the reaction CH3CHCHC* → CH2CHCHC* + H* on Al-terminated RuAl(100)
functional: harmonic transition-state theory on r2SCAN+rVV10//rev-vdW-DF2
remark: the same calculation in rev-vdW-DF2 missed its lab check on barriers; the barrier may be too low, as DFT didn't follow the whole path
log10 of the rate constant of the forward reaction in s⁻¹ at 200 °C: -0.7
log10 of the rate constant of the forward reaction in s⁻¹ at 300 °C: 1.6
log10 of the rate constant of the forward reaction in s⁻¹ at 400 °C: 3.3
log10 of the reverse rate coefficient in s⁻¹ per surface site at 300 °C, for unit coverages of the reacting species: 6.1

decomposition step of surface-bound cyclic C(CHCH)CHCHCHCHCH to cyclic C(CHC)CHCHCHCHCH plus adsorbed H on Ru(0001)
functional: harmonic transition-state theory on rev-vdW-DF2
remark: this method missed its lab check on barriers
log10 of the rate constant of the forward reaction in s⁻¹ at 200 °C: 10.4
log10 of the rate constant of the forward reaction in s⁻¹ at 300 °C: 10.9
log10 of the rate constant of the forward reaction in s⁻¹ at 400 °C: 11.2
log10 of the reverse rate coefficient in s⁻¹ per surface site at 300 °C, for unit coverages of the reacting species: 7.9

gas-phase reaction Hf(CH3)2Cp2 + Si(OH)(OSiH3)3 → Hf(CH3)Cp2(OH) + Si(CH3)(OSiH3)3, second reactant: a molecular model of a lone silanol; surface modeled: silica
functional: transition-state theory with Eckart tunneling on PW6B95-D3(BJ)//ωB97X-D3(BJ)
remark: not checked against measurements
log₁₀[k∞(100 °C)/(cm³ molec⁻¹ s⁻¹)]: -25.3
log₁₀[k∞(200 °C)/(cm³ molec⁻¹ s⁻¹)]: -24.1
log₁₀[k∞(300 °C)/(cm³ molec⁻¹ s⁻¹)]: -23.2
log₁₀[k∞(400 °C)/(cm³ molec⁻¹ s⁻¹)]: -22.6

monoclinic ZrO2 [P21/c], Cl on O's site next to N on O's site, charge 0, on the O site with 3 Zr at 2.05 to 2.16 Å and the O site with 4 Zr at 2.15 to 2.27 Å, atom: Zr with 5 O at 2.05 to 2.21 Å, 1 N at 2.12 Å and 1 Cl at 2.44 Å, 2.1 Å from the defect
functional: r2SCAN ΔSCF
remark: such values missed their lab check, which had only other elements
Zr 3d BE shift vs. pristine crystal: -0.45 eV
initial-state Zr 3d binding-energy shift with respect to the pristine crystal: -0.26 eV
final-state contribution to the Zr 3d core-level shift relative to the perfect crystal: -0.19 eV

β-Si3N4 [P63/m], As on N's site, charge 0, on the N site with 3 Si at 1.73 to 1.74 Å, atom: As with 3 Si at 2.16 to 2.19 Å and 2 N at 2.78 to 2.79 Å, part of the defect
functional: PBEsol ΔSCF on r2SCAN geometries
remark: such values missed their lab check
As 3d core-level binding energy shift relative to substitutional As on the Si site in charge state +1: -4.72 eV

O-vacancy center near the dielectric/semiconductor interface of HfO2/SiO2/s-Si0.75Ge0.25(001) (strained to Si), 0.3 Å into the Si0.75Ge0.25 from interface 1, the upper (001) face of Si0.75Ge0.25 against SiO2, total charge +1, reaction: Si-H-Si → Si-Si + H on a nearby anion
functional: HISS
remark: one path at one site in one model; not checked against measurements
forward energy barrier: 2.42 eV

rutile TiO2, V_O–V_Ti pair, charge -2, atom: O with 3 Ti at 1.77 to 2.05 Å, 4.0 Å from the defect
functional: PBEsol ΔSCF on r2SCAN geometries
remark: such values missed their lab check
O 1s BE shift vs. pristine crystal: 0.54 eV

Al(N(CH3)2)(Me-amd) adsorbed on Al/Ir-terminated IrAl(110), Me-amd: N,N'-dimethylacetamidinate
functional: optB88-vdW//rev-vdW-DF2
remark: the same calculation in rev-vdW-DF2 missed its lab check
E_form using solid Al and CH4, NH3 and H2 gases as references: 1.83 eV

hydroxyl-covered (0001) face of alpha-Al2O3 with 15.3 bridged OH groups/nm², band of the O-H stretch of OH bonded to two Al (the higher in wavenumber of 2 such; 3 modes per cell) at the reacting site before the step O-H* + SiMe2(NMe2)2 → O-SiMe2(NMe2)* + HNMe2, lateral cell size 1.4 nm²
functional: rev-vdW-DF2
remark: not checked against measurements
infrared intensity I⊥ (per cell, field perpendicular to the surface plane): 30 km/mol

amorphous InGaZnO4 with a low mass density of 5.24 g cm⁻³, O atom (of a hydroxyl; neighbours Ga at 1.88 Å (which has 4 O), In at 2.15 Å (5 O); H at 0.966 Å; 0.97 Å from the defect) at interstitial H (charge +1; as a hydroxyl; nearest metals Ga at 2.4 Å, In at 2.6 Å, Zn at 3.2 Å, Zn at 3.4 Å and Ga at 3.8 Å)
functional: LAK ΔSCF on r2SCAN geometries
remark: a learned potential made the glass; the structure isn't a minimum in HSE06; without the cell's charged background, about 0.2 eV higher per unit of positive charge
O 1s core-level shift (CLS) from the mean O binding energy in the pristine film: 2.15 eV

gaseous ZrCl2(NMe2), name: dichloro(dimethylamido)zirconium
functional: binary-encounter-Bethe (BEB) theory on Hartree-Fock orbitals with an ωB97M-V threshold
remark: not checked against measurements; Hartree-Fock's electronic state may differ from DFT's
total electron impact ionisation cross-section at 8 eV: 0.176 Å²
total electron impact ionisation cross-section at 10 eV: 0.503 Å²
total electron impact ionisation cross-section at 12 eV: 0.981 Å²
total electron impact ionisation cross-section at 15 eV: 2.87 Å²
total electron impact ionisation cross-section at 20 eV: 6.95 Å²
total electron impact ionisation cross-section at 30 eV: 12.5 Å²

a-InGaZnO (In:Ga:Zn = 1:3:2), In atom (with a share of the trapped electrons; neighbours O at 2.08, 2.15, 2.25 and 2.36 Å; nearest metal In at 2.91 Å; 1.89 Å from the defect) at an O vacancy (charge 0; the missing O was bonded to 2 In, 1 Ga and 1 Zn; nearest metals In at 1.8 Å, In at 1.9 Å, Ga at 2.2 Å, Zn at 2.5 Å and Ga at 3.6 Å)
functional: HSE06 on r2SCAN geometries
remark: such values missed their lab check, which had only other elements; a learned potential made the glass
¹¹⁵In NMR quadrupolar coupling parameter C_Q: -249 MHz
asymmetry parameter of the nuclear quadrupole interaction: 0.63

α-cristobalite SiO2(101) with 4.9 single Si-OH groups per nm², reaction O-SiMe3* + NH2 → O-SiMe2(CH2)* + NH3 (hydrogen abstraction by a radical; following O-H* + SiMe3(NMe2) → O-SiMe3* + HNMe2; the grafted Si is bonded to one O of the surface), 1.63 nm² slab cell
functional: transition-state theory on rev-vdW-DF2//r2SCAN+rVV10
remark: not checked against measurements; depends on whether the radical takes a hydrogen bond
log k (base 10, s⁻¹) referenced to the adsorbed state, T = 300 °C: 9.9
log k (base 10, s⁻¹) referenced to the adsorbed state, T = 400 °C: 10.4

gaseous ZrH(NHMe)3, name: hydridotris(methylamido)zirconium
functional: binary-encounter-Bethe (BEB) theory on Hartree-Fock orbitals with an ωB97M-V threshold
remark: not checked against measurements; Hartree-Fock's electronic state may differ from DFT's
Maxwellian electron-impact ionization rate coefficient at Te = 2 eV: 6.7e-16 m³/s
Maxwellian electron-impact ionization rate coefficient at Te = 3 eV: 4.8e-15 m³/s
Maxwellian electron-impact ionization rate coefficient at Te = 5 eV: 2.9e-14 m³/s
Maxwellian electron-impact ionization rate coefficient at Te = 10 eV: 1.4e-13 m³/s

near-interface Si DB (back bonds to 2 Si + 1 Ge) in nitrided SiO2/strained Si0.75Ge0.25(110) (lattice-matched to Si), in the Si0.75Ge0.25, 1.0 Å away from interface 2
functional: HSE
remark: one site in one model
M_tot (spin) for charge state 0: 1 Bohr magnetons
d(Si–Si), shortest bond of the Si atom, q = 0: 2.322 Å
atomic charge of Si in the intrinsic atomic orbital basis, charge state 0: -0.06 e
Hirshfeld spin on the main spin-bearing atom, Si, q = 0: 0.57 Bohr magnetons

the gas-phase dissociative ionization e⁻ + HfCpCl → HfCp + Cl⁺ + 2 e⁻
functional: CCSD(T)//ωB97X-D3(BJ)
remark: not checked against measurements; a ground state's spin is unsure; spin-contaminated
Eth (thermochemical, 0 K): 18.22 eV

the reaction NiCp2* → Ni(cyclo[CCHCHCHCH])(Cp)* + H* on Ni(111)
functional: harmonic transition-state theory on r2SCAN+rVV10//rev-vdW-DF2
remark: the same calculation in rev-vdW-DF2 missed its lab check on barriers
log10 of the rate constant of the forward reaction in s⁻¹ at 200 °C: 4.8
log10 of the rate constant of the forward reaction in s⁻¹ at 300 °C: 6.2
log10 of the rate constant of the forward reaction in s⁻¹ at 400 °C: 7.3
log10 of the reverse rate coefficient in s⁻¹ per surface site at 300 °C, for unit coverages of the reacting species: -10.6
log10 of the reaction probability per gas-surface collision at 300 °C: 0.0

Al self-diffusion along the Σ5 (001) twist grain boundary in fcc Al
functional: r²SCAN
remark: this method missed its lab check
diffusion activation energy along [310], including any defect formation: 0.69 eV
diffusion activation energy along [-130], including any defect formation: 0.72 eV
activation energy in the easiest direction minus the bulk value: -0.82 eV

PH3* on mixed Ru/Si-terminated RuSi(110) (CsCl structure)
functional: r2SCAN+rVV10//rev-vdW-DF2
remark: the same calculation in rev-vdW-DF2 missed its lab check; some starts fell apart, so it may be short-lived
E_ads (negative if bound): -1.62 eV

TiSi2 [Fddd, orthorhombic], 0.2 at.% Ti-rich, lattice parameters ordered a < b < c
functional: RPBE + transition-state theory with r2SCAN vibrations
remark: the same calculation in r2SCAN missed its lab check on diffusion in compounds; leaves out a mechanism that could be faster; a lower path may exist
local Arrhenius slope −kB ∂ln D/∂(1/T) at 300 °C for net-transport, non-tracer D of whole formula units along c: 3.18 eV
log10 of the mass-transport (not tracer) diffusion coefficient of whole formula units in cm²/s at 100 °C along the c axis: -43.9
log10 of the mass-transport (not tracer) diffusion coefficient of whole formula units in cm²/s at 300 °C along the c axis: -29.0
log10 of the mass-transport (not tracer) diffusion coefficient of whole formula units in cm²/s at 400 °C along the c axis: -24.8

hydroxylated (-111) surface of monoclinic HfO2 with 2.3 terminal and 2.3 bridging OH groups per nm², O atom (bonded to H and C, and to Hf of the surface; donating an H bond to O) of intact adsorbed MeOH, surface coverage 0.76 nm⁻²
functional: r2SCAN ΔSCF on r2SCAN+rVV10 geometries
remark: not checked against measurements
O 1s XPS chemical shift referenced to gaseous methanol (O bonded to H and C): -1.11 eV
initial-state part of the O 1s shift (relative to O bonded to H and C in gaseous MeOH): 0.98 eV
final-state (screening) part of the O 1s shift (relative to O bonded to H and C in gaseous MeOH): -2.09 eV

gas-phase reaction SnCl2(CO) → SnCl2 + CO
functional: r2SCAN-D4//PBE0-D3(BJ)
remark: not checked against measurements; a ligand is only loosely held
enthalpy of bond dissociation at 298 K: 18.4 kJ mol⁻¹

rearranged form of bare β-Ga2O3(010), after replacing 5.1 O per nm² by 2 Br each, reaction O(surface) + 2 HBr(g) → 2 Br(surface) + H2O(g), 1.37 nm² cell
functional: HSE06//r2SCAN+rVV10
remark: not checked against measurements; a rebuilt layer, which a real surface needn't reach
coverage-averaged reaction energy, 0 → this coverage: -1.72 eV
avg. reaction energy, initial coverage 2.9 nm⁻², final coverage as stated: -0.87 eV

interstitial O in amorphous In-Ga oxide (In:Ga = 2:1), at a site where it rests at charge 0 as a peroxide ion, with O bonded to Ga at 1.90 Å, In at 2.28 Å, and O bonded to Ga at 1.89 Å, In at 2.48 Å
functional: DD-PBE0
remark: a learned potential made the glass; not checked against measurements, and a related check on crystals missed; a single hole may be bound too weakly; one site in one model; a lower form of another sort isn't counted
U_eff: -0.85 eV

Mo(110)-(2×1) with 0.5 ML of O in threefold hollow sites, Si atom (bonded to 3 H and N; Si-N 1.75 Å) of intact adsorbed trisilylamine, surface coverage 0.89 nm⁻²
functional: PBEsol ΔSCF on r2SCAN+rVV10 geometries
remark: not checked against measurements; at best metastable, as a reacted form is lower
vacuum-referenced Si 2p3/2 BE shift (adsorbate-free substrate's work function added) from the gas-phase SiH3(NSi2H6) value for Si with bonds to 3 H and N: -0.81 eV

near-interface regular Si-Si bond in Si4O5N2 on Si(001), 1.0 Å into the Si from interface 1, total charge +1, reaction: among the atoms of Si-H-Si, a step that breaks Si-H and Si-H and forms Si-Si and O-H
functional: r2SCAN + transition-state theory with a kT/h prefactor
remark: one path at one site in one model; a more direct path may be much lower; the products have a lower arrangement; not checked against measurements
zero-point-corrected log10 of the reverse reaction rate in s⁻¹ at 125 °C: 8.1
zero-point-corrected log10 of the reverse reaction rate in s⁻¹ at 400 °C: 10.3

the gas-phase dissociation ReO3Br → ReO2Br + O
functional: ωB97M-V//ωB97X-D3(BJ)
remark: not checked against measurements
BDE at 0 K: 5.70 eV

FCC Ir symmetric tilt GB (Σ = 51, GB plane (551), misorientation axis [1-10])
functional: GGA-PBEsol
remark: not checked against measurements; the cut leaves faces that lie above the crystal's plain ones
work of separation into two free surfaces: 5.58 J m⁻²

7 at.% F-doped silica glass (SiOF) modeled as Si36F8O68, one NH3 molecule, guest in the most stable position of one cell, its centre 2.38 Å from the nearest atom of the empty glass, nearest guest–host pair N–Si at 1.99 Å
functional: rev-vdW-DF2 on r2SCAN+rVV10 geometries
remark: not checked against measurements; the glass is a bond-switching model
solution energy (relative to the free gas, negative if bound): -0.60 eV

*CH3NHC → *CH3NC + *H over Cu(111)
functional: harmonic transition-state theory on RPBE//rev-vdW-DF2
log10 of the rate constant of the forward reaction in s⁻¹ at 200 °C: -2.0
log10 of the rate constant of the forward reaction in s⁻¹ at 300 °C: 0.6
log10 of the rate constant of the forward reaction in s⁻¹ at 400 °C: 2.5
log10 of the reverse rate coefficient in s⁻¹ per surface site at 300 °C, for unit coverages of the reacting species: -2.0

Br2 adsorbed on bare Rh(111), coverage 1.01 per nm², reacted: split into 2 × Br (on Rh), 1 Br-Br bond opened
functional: r2SCAN+rVV10
remark: this method missed its lab check
reactive adsorption energy relative to the gas-phase molecule (negative = exothermic): -4.83 eV

gaseous ZnEtCl, name: chloro(ethyl)zinc
functional: CCSD(T)//ωB97X-D3(BJ)
remark: not checked against measurements
adiabatic IP: 9.61 eV
adiabatic electron affinity: 0.16 eV
VDE of the anion: 1.22 eV